DFT results

1. Y2GaSe in Cmcm: r2SCAN Y 4d PDOS at EF (states/eV/Y atom) 0.58, Ga 4s PDOS at EF (states/eV/Ga atom) 0.012, Ga 4p PDOS at EF (states/eV/Ga atom) 0.25, Se 4p PDOS at EF (states/eV/Se atom) 0.049
2. SrAu₂GaAl in P4/nmm: r2SCAN Sr 4d PDOS at EF (states/eV/Sr atom) 0.58, Au 5d PDOS at EF (states/eV/Au atom) 0.10, Ga 4s PDOS at EF (states/eV/Ga atom) 0.055, Ga 4p PDOS at EF (states/eV/Ga atom) 0.52, Al 3p PDOS at EF (states/eV/Al atom) 0.61